Calculated properties

According to r²SCAN+rVV10, BaIn2Te4 (Cccm) (remark: without LO-TO splitting) has a highest Γ-point phonon frequency of 196 cm-1.